Task: estimate the HSE06 result for the C_{O}–Hf_{Zr} complex in m-zirconium dioxide (charge -1, spin 1/2, on the O site with 4 Zr at a mean 2.21 Å, about C1 symmetry, nucleus: Zr with 6 O at 2.06 to 2.33 Å and 1 C at 2.19 Å, 2.19 Å from the atom with the most spin) (remark: this charge is never the stable one).
Answer: f component of the site's PAW-sphere spin magnetisation 0.001 electrons